Computed values

Formula & Method & Hf-Cl separation at the saddle point for the dissociating bond [Å] & Magnitude of the imaginary vibrational wavenumber at the saddle point, slab kept rigid [cm⁻¹] & net QTAIM charge on the adsorbate in the transition state [e] & ZPE difference between transition state and initial state [eV] \\
\hline
bond-breaking step that turns adsorbed HfH(NH$_2$)Cl$_2$ into adsorbed HfH(NH$_2$)Cl plus chlorine adatom on Hf/N-terminated HfN(100) & rev-vdW-DF2 & 3.78 & 44 & -1.07 & -0.02 \\